First-principles data

| Crystal | System | Functional | Remark | Oxygen-17 quadrupolar coupling C_Q [MHz] |
|---|---|---|---|---|
| amorphous InGaZnO₄ | O atom (bonded to 1 In and 2 Ga; 2.77 Å from the defect) at interstitial H (charge +1; as a hydroxyl; nearest metals Ga at 2.4 Å, In at 2.5 Å, In at 2.7 Å, In at 2.9 Å and In at 3.0 Å) | LAK on r2SCAN geometries | such values missed their lab check; a learned potential made the glass | 5.00 |